r2SCAN+SOC predicts that Cs₂Rb₂ZnBi₂ (space group R-3m) has a hole mass (harmonic mean over directions) of 1.376 m_e.
PBEsol+D3 predicts that a 2D form of SrO₄Cl₂ (space group Ccce) (2-layer stack) (remark: doubtful) has a hole mass (harmonic mean over directions) of 2.899 m_e.
DFT (LDA) gives Rb₂CdSnTe₄ (space group I-42m) a hole mass (harmonic mean over directions) of 0.735 m_e.
vdW-DF-cx+SOC predicts that K₂MnH₆ (space group Fm-3m) (remark: doubtful) has a hole mass (harmonic mean over directions) of 2.401 m_e.
r2SCAN+D3(BJ) predicts that a 2D form of MgSn₃O₄ (space group C2/m) (1 layer thick) has a hole mass (harmonic mean over directions) of 3.182 m_e.
r2SCAN+D3(BJ)-ATM predicts that a 2D form of sodium hexachlorozirconate (Na₂ZrCl₆) (space group R-3) (3-layer stack) has a hole mass (harmonic mean over directions) of 6.651 m_e.
PBEsol+D3 predicts that LaH₂I (space group P-3m1) has a hole mass (harmonic mean over directions) of 0.851 m_e.
r2SCAN+D3(BJ) predicts that TeSe₃O₈ (space group Pm) has a hole mass (harmonic mean over directions) of 1.837 m_e and a median energy of the optical transitions of 7.073 eV.
optB88-vdW gives YInSe₂S (space group Cm) a hole mass (harmonic mean over directions) of 0.543 m_e.
DFT-HSE06 predicts that Na4SeS3 (space group P3m1) has a hole mass (harmonic mean over directions) of 0.960 m_e and an energy of mixing from NaSe and NaS in the P63/mmc structure of 7.459 meV/atom.
DFT-PBEsol predicts that Al₂Te₅ (space group I4/m) has a hole mass (harmonic mean over directions) of 0.389 m_e, a shear modulus (Hill average) of 19.41 GPa, a Young's modulus (Hill average) of 45.12 GPa, an elastic constant C11 of 48.45 GPa, an elastic constant C12 of 1.02 GPa and an elastic constant C13 of 9.70 GPa.
SCAN+rVV10 gives RaSrCdSb₂ (space group Cmc2₁) a hole mass (harmonic mean over directions) of 0.205 m_e.
rVV10 gives a 2D form of La₂GeI₂ (space group R-3m) (2-layer stack) (remark: doubtful) a hole mass (harmonic mean over directions) of 0.316 m_e.
DFT (LDA) predicts that SrCaGe4O10 (space group P1) has a hole mass (harmonic mean over directions) of 2.616 m_e and an energy of mixing from CaGe2O5 and SrGe2O5 in the P-1 structure of 3.032 meV/atom.
DFT-r2SCAN gives Na₄LiSbO₅ (space group Cm) (remark: doubtful) a hole mass (harmonic mean over directions) of 6.466 m_e.
rVV10 gives MgPSe₃ (space group R-3) (remark: doubtful: differences from other cells or methods may come from unequal k-meshes, smearings or other settings) a hole mass (harmonic mean over directions) of 0.913 m_e.
DFT-r2SCAN predicts that Cs₃AgAuI (space group C2/c) (remark: doubtful) has a hole mass (harmonic mean over directions) of 1.191 m_e.
r2SCAN+D3(BJ) gives Si2Te2I (space group P-1) a hole mass (harmonic mean over directions) of 0.517 m_e.
r2SCAN+D3(BJ) predicts that a sheet of ZrTeS4 (space group P2/m) (2 layers) (remark: doubtful) has a hole mass (harmonic mean over directions) of 0.181 m_e.
DFT (LDA) predicts that a 2D form of rhombohedral arsenic telluride (1 layer thick) has a hole mass (harmonic mean over directions) of 0.211 m_e.
r2SCAN+rVV10 predicts that a sheet of CrPS3Te (space group C2/m) (2 layers) (remark: doubtful) has a hole mass (harmonic mean over directions) of 1.355 m_e.
DFT-PBEsol predicts that Hg₂MgBe₂Se₃Te₂ (space group Cm) has a hole mass (harmonic mean over directions) of 0.419 m_e, a shear modulus (Hill average) of 20.47 GPa, a Young's modulus (Hill average) of 54.25 GPa, a highest zone-centre vibration of the computed cell of 484.5 cm⁻¹, a median energy of the optical transitions of 4.135 eV and an energy of mixing from Hg2Be3Se3Te2 and Hg2Mg3Se3Te2 in the Cm structure of 35.54 meV/atom.
DFT-r2SCAN predicts that BeZn₃SeTe₃ (space group Cm) has a hole mass (harmonic mean over directions) of 0.350 m_e.
DFT-r2SCAN gives Mg₈N₄HF₃ (space group R-3m) a hole mass (harmonic mean over directions) of 0.900 m_e and a median energy of the optical transitions of 8.112 eV.
DFT-PBEsol gives ordered Ba₀.₇₅Sr₀.₂₅O (space group Cmmm) a hole mass (harmonic mean over directions) of 0.927 m_e, a shear modulus (Hill average) of 41.24 GPa, a Young's modulus (Hill average) of 105.7 GPa, a Poisson's ratio (Hill average) of 0.282, a longitudinal speed of sound in a polycrystal of 4.781 km/s and a transverse speed of sound in a polycrystal of 2.636 km/s.
DFT-r2SCAN predicts that LaAgSeTe (space group R-3m) has a hole mass (harmonic mean over directions) of 0.767 m_e.
r2SCAN+D3(BJ)-ATM gives Y₂CdZnAs₂O₂ (space group P-4m2) a hole mass (harmonic mean over directions) of 0.383 m_e.
mTASK gives CsInBr2 (space group C2/c) a hole mass (harmonic mean over directions) of 0.869 m_e.
TASK predicts that Fr4NaAg3S4 (space group C2/m) (remark: doubtful) has a hole mass (harmonic mean over directions) of 1.537 m_e.
DFT-HSE06 predicts that Mg2Cd4Te3Se3 (space group P1) has a hole mass (harmonic mean over directions) of 0.364 m_e and an energy of mixing from MgCd2Te3 and MgCd2Se3 in the Cc structure of 10.29 meV/atom.
DFT-r2SCAN gives K₂Sr₂STe₂ (space group Immm) a hole mass (harmonic mean over directions) of 0.518 m_e, a shear modulus (Hill average) of 9.80 GPa, a Young's modulus (Hill average) of 25.72 GPa, a Poisson's ratio (Hill average) of 0.313, a longitudinal speed of sound in a polycrystal of 3.217 km/s and a transverse speed of sound in a polycrystal of 1.679 km/s.
DFT-r2SCAN gives In₄AlGa₇P₆As₆ (space group P1) a hole mass (harmonic mean over directions) of 0.203 m_e and an energy of mixing from In2Ga4P3As3 and In2Al4P3As3 in the P1 structure of 2.369 meV/atom.